At the HSE06 level, cubic GaHfMgRh in F-43m shows a calculated band gap of 0.00 eV. According to r²SCAN, FeRh4IrPt2 in P2/m has a net magnetic moment of 0.00 μB/atom. According to r²SCAN, tetragonal FeIrNiW in I-4m2 has a plasma frequency of 4.42 eV, a rms Fermi velocity of 4.56 ×10⁵ m/s, a resistivity times mean free path of 12.6 ×10⁻¹⁶ Ω m², a lowest plasma frequency of 3.98 eV, a highest plasma frequency of 4.62 eV and a resistivity times mean free path along best axis of 11.7 ×10⁻¹⁶ Ω m². At the r²SCAN level, Hf2CS MAX phase in P63/mmc shows a mean Bader charge (Hf) of 1.85 e, a mean Bader charge (C) of -2.28 e and a mean Bader charge (S) of -1.43 e. According to r²SCAN, hexagonal K3O9S3Sb7 in P63 has a quadrupole coupling size (S) of 20.6 MHz and a highest NQR line (S) of 10.3 MHz. According to r²SCAN, Fe4Al13 in C2/m has a largest spin moment within a sphere of 1.24 μB. At the r²SCAN+rVV10 level, half-Heusler BiNdPd shows a mean Bader charge (Nd) of 1.55 e, a mean Bader charge (Pd) of -0.95 e and a mean Bader charge (Bi) of -0.60 e. At the r²SCAN+rVV10 level, orthorhombic AgInSc2Te4 in Cmcm shows a states at the Fermi level of 0.028 per eV per atom. At the r²SCAN level, YRu4P3 in P4/mmm shows a shear modulus of 88.6 GPa, a Young's modulus of 229 GPa, a Poisson ratio of 0.29, a density of 8.10 g/cm³, a hydrostatic bulk modulus of 182 GPa and a universal anisotropy index of 0.83. At the r²SCAN level, tetragonal HfMg5Pd4 in P4/mmm shows a mean Bader basin volume (Mg) of 5.8 Å³, a mean Bader basin volume (Hf) of 33.4 Å³ and a mean Bader basin volume (Pd) of 26.7 Å³. At the r²SCAN level, KLi2Au2As2 in R-3m shows a states at the Fermi level per eV per atom of its element (Au 5d) of 0.090, a states at the Fermi level per eV per atom of its element (As 4s) of 0.020 and a states at the Fermi level per eV per atom of its element (As 4p) of 0.30. According to r²SCAN, tetragonal B2Ru5SnY2 in P4/mbm has a calculated band gap with spin-orbit coupling of 0.00 eV. According to r²SCAN, monoclinic Ba3PdPt in C2/m has an elastic constant (C46) of 0.7 GPa. At the r²SCAN level, tetragonal AuPd6Sb in P4/mmm shows a mean Bader charge (Pd) of -0.09 e, a mean Bader charge (Au) of -0.19 e and a mean Bader charge (Sb) of 0.72 e. At the r²SCAN level, orthorhombic O2RhSr in Cmcm shows a volume of 15.1 Å³/atom. According to r²SCAN, cubic FeGaPtTi in F-43m has an electrons per atom (filled shells, Ti 3d) of 2.9, a band centre from the Fermi level (filled shells, Ti 3d) of -2.43 eV, an electrons per atom (filled shells, Fe 3d) of 6.9, a band centre from the Fermi level (filled shells, Fe 3d) of -1.77 eV, an electrons per atom (filled shells, Pt 5d) of 8.9 and a band centre from the Fermi level (filled shells, Pt 5d) of -4.48 eV.